DFT results

Task: estimate the SevenNet-0 (machine-learned potential) result for rhombohedral MgHf2C (No. 166).
Answer: cell volume per atom 19 Å³ per atom

Task: estimate the DFT (PBEsol) result for YPt2Ni3 (P6/mmm).
Answer: a 5.015 Å and cell parameter along the c axis 4.133 Å

Task: estimate the hybrid DFT (HSE06) result for the rhombohedral KZrTe2 (11-20) surface (No. 160) (8.1 Å film) (remark: doubtful: it includes the strain energy of another functional's geometry).
Answer: surface energy σ 0.3 J/m2

Task: estimate the SevenNet-0 (machine-learned potential) result for BaCa3Ru4O12 (Pm).
Answer: B_0 155 GPa